First-principles data

Within SCAN, Ru2PtCuAl2 (P-4m2) (on the lattice of Co2PtCuAl2) is found to have a computed band gap of 0.0 eV. Within Stillinger-Weber (force field), Cd3ZnS4 (P-43m) is found to have a V/N of 24 Å³ per atom. HfMoSe4 (P-4m2) was studied in TPSS, where its magnetic moment equals 0.3 μB per atom. H2NiO2 (P-3m1) (initial structure: P-3m1) was studied in rev-vdW-DF2, where its incompressibility equals 65 GPa. Experiment gives it a bulk modulus of 88 GPa. Within GGA-PBEsol, ordered Hf0.5Zr0.5GeO4 (I-4) (under biaxial strain of -0.8% in the (001) plane) is found to have a CBM effective mass of 0.76 m₀. Ge5Si3 (P3m1) (-2.4% uniaxial strain along [11-20]) was studied in PBEsol0, where its computed direct band gap equals 1.555 eV. Within PET-MAD-S 1.6 (machine-learned potential), ordered Sn0.5Si0.5O2 (Cmmm) is found to have a frequency of the lowest Γ-point optical mode (negative values denote imaginary frequencies) of 153.0 1/cm. Within DFT-LDA, rhombohedral KNbO3 (R3m) (+1.6% biaxial strain in the (0001) plane, other dimensions held) is found to have a frequency of the lowest Γ-point optical mode (negative values denote imaginary frequencies) of 166.8 1/cm. Within MACE-MPA-0 (machine-learned potential), CGeSi14 (P-42m) is found to have a G_Hill of 43.22 GPa, an aggregate Young's modulus Y (VRH) of 108.8 GPa, an elastic stiffness constant C11 of 110.2 GPa, an elastic stiffness constant C12 of 57.11 GPa, an elastic stiffness constant C13 of 57.49 GPa and an elastic stiffness constant C33 of 111.5 GPa. Within PBE+D3, GaAl2PAs2 (I-4m2) (2 GPa) is found to have a V/N of 22 Å³ per atom. Within GGA-PBE, Cu3Se2Te (P3m1) (under biaxial strain of +1% in the (0001) plane) is found to have a density of states within about 0.4 eV of the Fermi energy of 0.356 states/eV per atom. alpha-Ga2O3 (R-3c) (+2.4% biaxial strain in the (0001) plane) was studied in PET-OMat-S (machine-learned potential), where its total energy per atom referenced to zero strain equals 14.58 meV/atom and its mean in-plane stress σ∥ (positive = tensile) equals 9.355 GPa.